Simulation summary

LaMnSi [P4/nmm] by r2SCAN -> mass density 5.54 g/cm3, decomposition energy ΔE$_{d}$ (compound minus competing phases) -43 meV/atom, E$_{coh}$ per atom 4.55 eV per atom
AgNdTe$_{2}$ [P$\bar{4}$2$_{1}$m] by r2SCANh -> mass density 6.57 g/cm3, decomposition energy ΔE$_{d}$ (compound minus competing phases) 20 meV/atom
Bi$_{24}$Nb$_{2}$O$_{41}$ [P222] by PBEsol -> mass density 8.99 g/cm3, decomposition energy ΔE$_{d}$ (compound minus competing phases) 29 meV/atom
PTaV [Pnma] by r2SCAN -> mass density 10.55 g/cm3, decomposition energy ΔE$_{d}$ (compound minus competing phases) -54 meV/atom, E$_{coh}$ per atom 6.25 eV per atom, electronic density of states at the Fermi level N(E$_{F}$) 0.57 per eV per atom
MgTiN2 [R-3m] by r2SCAN+rVV10 -> mass density 4.29 g/cm3, decomposition energy ΔE$_{d}$ (compound minus competing phases) -127 meV/atom, E$_{coh}$ per atom 5.72 eV per atom
Sc$_{5}$Se$_{5}$Te [C2/m] by r2SCAN -> mass density 4.92 g/cm3, decomposition energy ΔE$_{d}$ (compound minus competing phases) 70 meV/atom, E$_{coh}$ per atom 4.97 eV per atom, electronic density of states at the Fermi level N(E$_{F}$) 0.46 per eV per atom
double perovskite Ba$_{2}$CaIrO$_{6}$ by r2SCAN -> mass density 6.83 g/cm3, decomposition energy ΔE$_{d}$ (compound minus competing phases) -97 meV/atom, E$_{coh}$ per atom 5.41 eV per atom
BaCeO$_{6}$SrZr [P2$_{1}$] by r2SCAN -> mass density 5.93 g/cm3, decomposition energy ΔE$_{d}$ (compound minus competing phases) 33 meV/atom, E$_{coh}$ per atom 6.54 eV per atom
Rb3ZrS3 [C2/m] by r2SCAN+rVV10 -> mass density 3.17 g/cm3, decomposition energy ΔE$_{d}$ (compound minus competing phases) 45 meV/atom, E$_{coh}$ per atom 4.05 eV per atom
orthorhombic PrScS3 [Pnma, #62] by r2SCAN+rVV10 -> mass density 4.20 g/cm3, decomposition energy ΔE$_{d}$ (compound minus competing phases) -15 meV/atom
MgZnSi2P4 [I-4] by r2SCAN+rVV10 -> mass density 2.83 g/cm3, decomposition energy ΔE$_{d}$ (compound minus competing phases) 17 meV/atom, E$_{coh}$ per atom 3.85 eV per atom
BRu$_{6}$Ta$_{2}$ [Fm$\bar{3}$m] by r2SCAN -> mass density 13.21 g/cm3, decomposition energy ΔE$_{d}$ (compound minus competing phases) 14 meV/atom, E$_{coh}$ per atom 7.00 eV per atom, electronic density of states at the Fermi level N(E$_{F}$) 0.62 per eV per atom
ScHfN [P3m1] by r2SCAN -> mass density 8.36 g/cm3, decomposition energy ΔE$_{d}$ (compound minus competing phases) 109 meV/atom, E$_{coh}$ per atom 6.42 eV per atom, electronic density of states at the Fermi level N(E$_{F}$) 0.46 per eV per atom
La2MgNiO6 [R-3] by r2SCAN+U -> mass density 6.65 g/cm3, decomposition energy ΔE$_{d}$ (compound minus competing phases) -9 meV/atom
Dy$_{2}$PbTe$_{4}$ [P2/m] by HSE06 -> mass density 6.91 g/cm3, decomposition energy ΔE$_{d}$ (compound minus competing phases) 28 meV/atom
Zn8Te7S [F-43m] by r2SCAN+rVV10 -> mass density 5.57 g/cm3, decomposition energy ΔE$_{d}$ (compound minus competing phases) 30 meV/atom, E$_{coh}$ per atom 2.67 eV per atom
SbSe$_{4}$Te [P2/m] by r2SCAN+rVV10 -> mass density 5.79 g/cm3, decomposition energy ΔE$_{d}$ (compound minus competing phases) 39 meV/atom, E$_{coh}$ per atom 2.77 eV per atom, electronic density of states at the Fermi level N(E$_{F}$) 0.38 per eV per atom
O$_{8}$Pb$_{3}$Si [Immm] by r2SCAN -> mass density 8.70 g/cm3, decomposition energy ΔE$_{d}$ (compound minus competing phases) 170 meV/atom, E$_{coh}$ per atom 4.30 eV per atom, electronic density of states at the Fermi level N(E$_{F}$) 0.01 per eV per atom
In$_{2}$RuSn$_{2}$ [C2/m] by r2SCAN+rVV10 -> mass density 8.29 g/cm3, decomposition energy ΔE$_{d}$ (compound minus competing phases) 121 meV/atom, E$_{coh}$ per atom 3.83 eV per atom, electronic density of states at the Fermi level N(E$_{F}$) 0.43 per eV per atom
Al$_{2}$Ge$_{4}$Sr$_{3}$ [C2/m] by r2SCAN -> mass density 4.56 g/cm3, decomposition energy ΔE$_{d}$ (compound minus competing phases) -1 meV/atom, E$_{coh}$ per atom 3.71 eV per atom, electronic density of states at the Fermi level N(E$_{F}$) 0.02 per eV per atom
Sb$_{2}$Tb$_{3}$Te [C2/c] by r2SCAN+rVV10 -> mass density 7.99 g/cm3, decomposition energy ΔE$_{d}$ (compound minus competing phases) -6 meV/atom, electronic density of states at the Fermi level N(E$_{F}$) 0.30 per eV per atom
Pd$_{2}$Se$_{3}$ [Pmmn] by r2SCAN -> mass density 6.00 g/cm3, decomposition energy ΔE$_{d}$ (compound minus competing phases) 10 meV/atom, E$_{coh}$ per atom 3.50 eV per atom
orthorhombic tin monoselenide [Pnma] by r2SCAN+rVV10 -> mass density 6.04 g/cm3, decomposition energy ΔE$_{d}$ (compound minus competing phases) -91 meV/atom, E$_{coh}$ per atom 3.56 eV per atom; vs measured: density = 6.179 g/cm³ (273 K), cohesive energy = 619 kJ/mol (heats of formation)
Ge$_{2}$InNi$_{3}$ [P6/mmm] by r2SCAN -> mass density 8.20 g/cm3, decomposition energy ΔE$_{d}$ (compound minus competing phases) -18 meV/atom, E$_{coh}$ per atom 4.29 eV per atom, electronic density of states at the Fermi level N(E$_{F}$) 0.27 per eV per atom
alpha-zinc metaphosphate by r2SCAN -> mass density 3.63 g/cm3, decomposition energy ΔE$_{d}$ (compound minus competing phases) -37 meV/atom, E$_{coh}$ per atom 5.01 eV per atom; vs measured: ZnP2O6 (amorphous): density = 2.88 g/cm³ (melt-quenched glass)
Ca$_{2}$MoO$_{4}$ [Pbca] by r2SCAN+U -> mass density 4.31 g/cm3, decomposition energy ΔE$_{d}$ (compound minus competing phases) 22 meV/atom
AgCu$_{2}$S$_{4}$Sb [Pmn2$_{1}$] by r2SCAN -> mass density 4.83 g/cm3, decomposition energy ΔE$_{d}$ (compound minus competing phases) 19 meV/atom, E$_{coh}$ per atom 3.39 eV per atom
PZT 50/50 (Pb$_{2}$ZrTiO$_{6}$) [I4mm] by r2SCAN -> mass density 7.94 g/cm3, decomposition energy ΔE$_{d}$ (compound minus competing phases) 31 meV/atom, E$_{coh}$ per atom 5.92 eV per atom
AgIn5Te8 [P-42m] by r2SCAN -> mass density 5.61 g/cm3, decomposition energy ΔE$_{d}$ (compound minus competing phases) -3 meV/atom, E$_{coh}$ per atom 2.79 eV per atom
chalcopyrite zinc silicon phosphide [I$\bar{4}$2d] by r2SCAN -> mass density 3.42 g/cm3, decomposition energy ΔE$_{d}$ (compound minus competing phases) -159 meV/atom; vs measured: density = 3.35 g/cm³ (chalcopyrite, pycnometric)
GaMnO$_{5}$Y [Pbam] by r2SCAN -> mass density 5.60 g/cm3, decomposition energy ΔE$_{d}$ (compound minus competing phases) -31 meV/atom, E$_{coh}$ per atom 5.76 eV per atom
manganese orthotitanate (Mn$_{2}$TiO$_{4}$) [Pnma] by r2SCAN+U -> mass density 4.24 g/cm3, decomposition energy ΔE$_{d}$ (compound minus competing phases) 71 meV/atom; vs measured: Mn2TiO4 (β, cubic spinel, Fd-3m): density = 4.49 g/cm³ (X-ray density)